With SOGGA, we obtain for the (100) face of V₈N [P4₂/mnm] (film 17.2 angstroms in thickness) a work function φ of 4.7 eV. Calculations on the (112̄0) face of IrZnIn₂ [P6₃/mmc] (film 11.1 angstroms in thickness) with r2SCAN yield a work function φ of 4.4 eV. Calculations on a film, in (001) orientation, of VPt₃ (~9 Å thick ({0001} of the parent hexagonal lattice)) with PBEsol yield a work function φ of 5.3 eV. Calculations on the (001) face of VB [Pnma] (film 8.5 angstroms in thickness) with r2SCAN yield a work function φ of 4.3 eV. Calculations on the (110) face of Au₅Cu [P4/mmm] (film 6.1 angstroms in thickness) with PBEsol yield a work function φ of 5.2 eV. With LDA, we obtain for the (010) face of CrAs₂ [Cmc2₁] (film 22.7 angstroms in thickness) a work function φ of 5.0 eV. Calculations on the (100) face of Au₃In₄Sn₂ [I4̄m2] (film 7.0 angstroms in thickness) with HSEsol (remark: doubtful: the cell's symmetry or starting geometry may have kept it from a lower structure) yield a work function φ of 4.3 eV. With BLYP, we obtain for the (110) face of Nb₂VMo [Fm3̄m] (film 11.2 angstroms in thickness) a work function φ of 3.7 eV. Calculations on a film, in (112̄0) orientation, of Ti₆GaN (thickness: approx. 12 Å, indexing: ordered cell, substitution: Hf for outermost Ti) with HSE06 yield a work function φ of 3.6 eV. With HISS, we obtain for the (100) face of Ti₂Pd₂Ag [P4/mbm] (film 14.8 angstroms in thickness) a work function φ of 4.0 eV. With TASK, we obtain for the (100) surface of MnFeAl2 [I-4m2] (3.6 Å film) (remark: doubtful) a work function φ of 3.6 eV. With HSE06, we obtain for the (100) surface of ScZr2Fe [Pnma] (9.4 Å film) a work function φ of 3.4 eV. Calculations on the (101̄1) face of Zn₂InSb₂ [P3̄m1] (film 13.4 angstroms in thickness) with r2SCAN+SOC yield a work function φ of 4.4 eV. With optB88-vdW, we obtain for a film, in (110) orientation, of BaGa₂Al₄ (thickness: approx. 9 Å, indexing: ordered cell, substitution: In for outermost Ga) a work function φ of 4.1 eV. With TM, we obtain for the (100) face of BaRu₂BP [I4mm] (film 4.0 angstroms in thickness) a work function φ of 4.3 eV. Calculations on the (110) face of AuSnBi [F4̄3m] (film 7.2 angstroms in thickness) with vdW-DF-C09 (remark: doubtful: the k-mesh, or the interpolation on it, may be too coarse) yield a work function φ of 4.2 eV. Calculations on the (100) face of HfNiSi₂ [P4/nmm] (film 7.3 angstroms in thickness) with r2SCAN yield a work function φ of 4.3 eV. Calculations on a film, in (001) orientation, of CoSe₂ (thickness ~10 Å, S replacing the outermost Se atoms) with LDA yield a work function φ of 5.2 eV. With r2SCAN+rVV10, we obtain for O substituting for F (site 1 of 3) in a sheet of In3SeF7 (1 in 21) (remark: doubtful) a work function φ of 7.6 eV. Calculations on the (110) face of BaYIn₂ [P4/mmm] (film 5.5 angstroms in thickness) with PBEsol yield a work function φ of 2.9 eV. Calculations on the (001) surface of Mn2Pt6Ni [Fmmm] (5.8 Å film) with PBEsol (remark: not the ground state) yield a work function φ of 5.3 eV. With TM, we obtain for an ultrathin sheet of Ni₂SnTe₂ [P6₃/mmc] (3 ML) a work function φ of 4.9 eV. With r2SCAN+SOC, we obtain for the (110) face of CdS [P4₂/mnm] (film 7.5 angstroms in thickness) a work function φ of 4.9 eV. As measured, CdS (P63mc) has a work function of 5.01 eV. With HISS, we obtain for the (001) face of Ti₂Te [I4/mmm] (film 13.1 angstroms in thickness) a work function φ of 4.2 eV.